Within r²SCAN, the Al-Sn pair (Al_Zn–Sn_Zn) in wurtzite ZnO (space group P6_3mc, #186) (charge +1, Cs symmetry, local vibrational mode: the 2nd highest of 7) (remark: the structure may be metastable in r2SCAN) is found to have a fraction of the mode's kinetic energy localized on the defect's Al atom of 0.41, a fraction of the mode's kinetic energy on an O atom 1.78 Å from the defect's Al (larger fraction of 2 such atoms) of 0.30, a fractional contribution to the mode's kinetic energy from the smaller contributor of 2 oxygen atoms 1.78 Å from the defect's aluminum of 0.25 and an angle between the c axis and the displacement of the defect Al atom of 89 deg.
B on Si's site next to O on C's site in 4H-SiC (space group P63mc) (4H polytype, charge 0, Cs symmetry, local vibrational mode: the only one, mostly of atoms other than the defect's B and O, in a phonon gap) was studied in r²SCAN, where its maximum kinetic energy distribution (KED) fraction among the 3 carbon atoms 1.66 Å from the defect's boron equals 0.17, its mode kinetic energy fraction on the larger contributor of 2 nearby C atoms equals 0.13, its 2nd largest fractional contribution to the mode kinetic energy among the 3 C neighbours 1.66 Å away from the B of the defect equals 0.12, its modal KE fraction (nearby C, lower value of 2) equals 0.11, its fraction of the mode's kinetic energy localized on the defect's B atom equals 0.05 and its 3rd largest fractional contribution to the mode kinetic energy among the 3 C neighbors 1.66 Å away from the B of the defect equals 0.02.
Interstitial N (N_i) in zinc-blende GaAs (charge -1, Cs symmetry, local vibrational mode: the highest of 3) was studied in r²SCAN, where its fraction of the mode's kinetic energy localized on the defect's N atom equals 0.91, its squared amplitude of the normalised mass-weighted eigenvector on one As atom at a distance of 1.84 Å from the defect N equals 0.04, its fraction of the mode's kinetic energy on a Ga atom 1.85 Å from the defect's N atom equals 0.04 and its vibration angle of the defect's N atom from a ⟨111⟩ direction equals 8 deg.
Within r²SCAN, interstitial N next to interstitial N in wurtzite GaN (space group P63mc) (charge +1, C1 symmetry, local vibrational mode: the highest of 7, shared by the defect's N and N) is found to have a KE(N)/KE(mode) for one of the defect's two N atoms of 0.54, a fraction of the mode's kinetic energy on the other of the two defect N atoms of 0.38, a mode localization by kinetic energy fraction on the more strongly participating of 2 N neighbors 1.40 Å from the defect's N of 0.04, a fraction of the mode's kinetic energy on an N atom 1.40 Å from the defect N (smaller fraction of 2 such atoms) of 0.04 and a polar angle θ of the displacement relative to c (one N of the two in the defect) of 46 deg.
Within r²SCAN, the C-H pair (C_As–H_i) in cubic AlAs (charge -2, C2v symmetry, local vibrational mode: the highest of 14, an asymmetric Al-H-Al stretch) is found to have a fraction of the mode's kinetic energy localized on the defect's H atom of 0.99 and a vibration angle of the defect's H atom from a ⟨110⟩ direction of 1 deg.
Within r²SCAN, the Mg-P pair (Mg_In–P_In) in zinc-blende InP (space group F-43m, #216) (charge +1, Cs symmetry, local vibrational mode: the 2nd highest of 12 found about its light atoms) (remark: further local modes may be missing) is found to have a fraction of the mode's kinetic energy localized on the defect's P atom of 0.58, a mode kinetic energy fraction on the largest contributor of the 3 P neighbors 2.27 Å from the defect's P of 0.14, a mode kinetic energy fraction on the 2nd largest contributor of the 3 P neighbors 2.27 Å from the defect's P of 0.07, a KE_atom/KE_mode for P at 2.27 Å from the defect P (rank 3 of 3 such atoms, largest share first) of 0.07, a fraction of the mode's kinetic energy on one P atom 2.23 Å from the defect P atom of 0.04 and a fraction of the mode's kinetic energy localized on the defect's Mg atom of 0.03.
Within r²SCAN, the N-O pair (N_P–O_P) in zinc-blende GaP (charge +1, Cs symmetry, local vibrational mode: the 2nd highest of 6) is found to have a fraction of the mode's kinetic energy localized on the defect's N atom of 0.89 and a vibration angle of the defect's N atom from a ⟨110⟩ direction of 0 deg.